Calculations on a vacancy on the arsenic sublattice in AsBePSn (I2_12_12_1) with r2SCAN with HSE06 band edges yield a unpaired electrons (charge +1) of 0.00, a unpaired electrons (charge 0) of 1 and a unpaired electrons (charge -1) of 0.00. With r2SCAN+rVV10 with HSE06 band edges, we obtain for arsenic incorporated on the sulfur sublattice in Al4P6S18 (C2) (direct coordinates 0.08 0.18 0.23, Wyckoff symbol 4c) a unpaired electrons (charge +1) of 0.00, a unpaired electrons (charge 0) of 1 and a unpaired electrons (charge -1) of 0.00. Calculations on nickel incorporated on the scandium sublattice in SbScSe3 (P2_1/m) with r2SCAN+rVV10 with HSE06 band edges (remark: further charges may be stable) yield a unpaired electrons (charge -1) of 2 and a unpaired electrons (charge -3) of 0.00. Calculations on nitrogen incorporated on the selenium sublattice in AlCu2GaSe4 (I-42m) with r2SCAN with HSE06 band edges (remark: further charges may be stable) yield a unpaired electrons (charge 0) of 1 and a unpaired electrons (charge -1) of 0.00. With r2SCAN with HSE06 band edges, we obtain for selenium incorporated on the bromine sublattice in BBa2BrO3 (P-3m1) (remark: further charges may be stable) a unpaired electrons (charge 0) of 1 and a unpaired electrons (charge -1) of 0.00. Calculations on silver incorporated on the cadmium sublattice in rock-salt CdS (Fm-3m) with r2SCAN with HSE06 band edges yield a unpaired electrons (charge 0) of 1 and a unpaired electrons (charge -1) of 0.00. Calculations on hydrogen in an interstitial position in O3Sr (Aea2) with r2SCAN with HSE06 band edges yield a unpaired electrons (charge 0) of 1 and a unpaired electrons (charge -1) of 0.00. Calculations on nitrogen incorporated on the oxygen sublattice in α-Ga4GeO8 (C2/m) (crystallographic site 4i, (x, y, z) = (0.11, 0, 0.7)) with r2SCAN with HSE06 band edges yield a unpaired electrons (charge +1) of 0.00, a unpaired electrons (charge 0) of 1 and a unpaired electrons (charge -1) of 0.00. Calculations on O vacancy in orthorhombic Ba2SiO4 (Pnma) (site 4c at 0.49 0.25 0.58) with r2SCAN with HSE06 band edges (remark: further charges may be stable; From another starting structure this defect rearranged the whole cell, so a lower form exists, its energies are upper limits, and its levels may be wrong) yield a unpaired electrons (charge +2) of 0.00, a unpaired electrons (charge +1) of 1, a unpaired electrons (charge 0) of 0.00, a unpaired electrons (charge -1) of 1 and a unpaired electrons (charge -2) of 2. With r2SCAN with HSE06 band edges, we obtain for fluorine incorporated on the oxygen sublattice in orthopyroxene GeMgO3 (direct coordinates 0.03 0.69 0.49, Wyckoff symbol 8c) a unpaired electrons (charge +1) of 0.00, a unpaired electrons (charge 0) of 1 and a unpaired electrons (charge -1) of 0.00. With r2SCAN+rVV10 with HSE06 band edges, we obtain for boron incorporated on the germanium sublattice in AlGePSr2 (P2_1/m) a unpaired electrons (charge 0) of 1 and a unpaired electrons (charge -1) of 0.00. Calculations on the oxygen self-interstitial in MgNb2O6 (Pbcn) with r2SCAN with HSE06 band edges yield a unpaired electrons (charge +3) of 1, a unpaired electrons (charge +2) of 0.00, a unpaired electrons (charge +1) of 1, a unpaired electrons (charge 0) of 0.00 and a unpaired electrons (charge -2) of 0.00. Calculations on a gold antisite on the scandium site in Au3O6Sc (P-1) with r2SCAN with HSE06 band edges yield a unpaired electrons (charge +1) of 1, a unpaired electrons (charge -1) of 1 and a unpaired electrons (charge -2) of 0.00. With r2SCAN+rVV10 with HSE06 band edges, we obtain for hydrogen in an interstitial position in F8Nb2O (P2/c) a unpaired electrons (charge +1) of 0.00, a unpaired electrons (charge 0) of 1 and a unpaired electrons (charge -1) of 0.00. Calculations on Sr vacancy in Sr2InTaO6 (P21/c) with r2SCAN with HSE06 band edges yield a unpaired electrons (charge +2) of 2, a unpaired electrons (charge +1) of 1, a unpaired electrons (charge 0) of 0.00, a unpaired electrons (charge -1) of 1 and a unpaired electrons (charge -2) of 0.00. With r2SCAN+rVV10 with HSE06 band edges, we obtain for selenium incorporated on the chlorine sublattice in C13H11ClCuN3 (Cmc2_1) (remark: further charges may be stable) a unpaired electrons (charge 0) of 1 and a unpaired electrons (charge -1) of 0.00. Calculations on lead incorporated on the bismuth sublattice in BiO3Y (Pnma) with r2SCAN with HSE06 band edges yield a unpaired electrons (charge +1) of 0.00, a unpaired electrons (charge 0) of 1 and a unpaired electrons (charge -1) of 0.00. Calculations on a vacancy on the bismuth sublattice in Bi4Cu3La3 (I-43d) with r2SCAN+rVV10 with HSE06 band edges yield a unpaired electrons (charge 0) of 1 and a unpaired electrons (charge -1) of 0.00. With r2SCAN with HSE06 band edges, we obtain for a molybdenum antisite on the calcium site in scheelite-type CaMoO4 (remark: further charges may be stable) a unpaired electrons (charge +4) of 0.00, a unpaired electrons (charge +3) of 1, a unpaired electrons (charge +2) of 2, a unpaired electrons (charge +1) of 3, a unpaired electrons (charge 0) of 4 and a unpaired electrons (charge -1) of 5. With r2SCAN with HSE06 band edges, we obtain for germanium incorporated on the phosphorus sublattice in Al2Ca5P6 (Pbam) (4h site at (0.01, 0.41, 0.5)) a unpaired electrons (charge +1) of 0.00, a unpaired electrons (charge 0) of 1 and a unpaired electrons (charge -1) of 0.00. Calculations on Se on P's site in α-FeP4 (P21/c) (site 4e at 0.07 0.72 0.86) with r2SCAN with HSE06 band edges (remark: further charges may be stable) yield a unpaired electrons (charge +1) of 0.00 and a unpaired electrons (charge 0) of 1. With r2SCAN+rVV10 with HSE06 band edges, we obtain for lithium in an interstitial position in Cl6PtRb2 (Fm-3m) (remark: further charges may be stable) a unpaired electrons (charge +1) of 0.00 and a unpaired electrons (charge 0) of 1. Calculations on a vacancy on the zirconium sublattice in B2K2O6Zr (R-3m) with r2SCAN with HSE06 band edges yield a unpaired electrons (charge -2) of 0.00, a unpaired electrons (charge -3) of 1 and a unpaired electrons (charge -4) of 0.00. With r2SCAN+rVV10 with HSE06 band edges, we obtain for S vacancy in BaZnSnS4 (Fdd2) (site 16b at 0.13 0.46 0.88) (remark: further charges may be stable) a unpaired electrons (charge +2) of 0.00, a unpaired electrons (charge +1) of 1 and a unpaired electrons (charge 0) of 0.00. Calculations on nitrogen incorporated on the sulfur sublattice in RbS2Sb (P-1) (crystallographic site 2i, (x, y, z) = (0.29, 0.38, 0.62)) with r2SCAN+rVV10 with HSE06 band edges yield a unpaired electrons (charge +2) of 1, a unpaired electrons (charge +1) of 0.00, a unpaired electrons (charge 0) of 1 and a unpaired electrons (charge -1) of 0.00. Calculations on interstitial H in Ca2BiF (P21/c) with r2SCAN+rVV10 with HSE06 band edges yield a unpaired electrons (charge +1) of 0.00, a unpaired electrons (charge 0) of 1 and a unpaired electrons (charge -1) of 0.00. Calculations on barium incorporated on the silicon sublattice in 4H-CSi (2a site at (0, 0, 0)) with r2SCAN with HSE06 band edges yield a unpaired electrons (charge +1) of 3, a unpaired electrons (charge 0) of 2, a unpaired electrons (charge -1) of 1 and a unpaired electrons (charge -2) of 0.00. Calculations on an antimony antisite on the gallium site in Al3GaSb4 (P-43m) with r2SCAN+rVV10 with HSE06 band edges (remark: further charges may be stable) yield a unpaired electrons (charge +2) of 0.00, a unpaired electrons (charge +1) of 1 and a unpaired electrons (charge 0) of 0.00. Calculations on O vacancy in Ca2ZrTiSi2O10 (P-1) (site 2i at 0.27 0.39 0.11) with r2SCAN with HSE06 band edges (remark: further charges may be stable) yield a unpaired electrons (charge +2) of 0.00, a unpaired electrons (charge +1) of 1 and a unpaired electrons (charge 0) of 0.00. Calculations on Zn on Ga's site in AgZnGaS3 (Cm) with r2SCAN with HSE06 band edges (remark: further charges may be stable) yield a unpaired electrons (charge 0) of 1 and a unpaired electrons (charge -1) of 0.00. With r2SCAN with HSE06 band edges, we obtain for the phosphorus self-interstitial in AlGa3P4 (I-42m) a unpaired electrons (charge +1) of 0.00, a unpaired electrons (charge 0) of 1 and a unpaired electrons (charge -1) of 0.00. Calculations on hydrogen in an interstitial position in IMoO6Rb (Pna2_1) with r2SCAN with HSE06 band edges yield a unpaired electrons (charge +1) of 0.00, a unpaired electrons (charge 0) of 1 and a unpaired electrons (charge -1) of 0.00.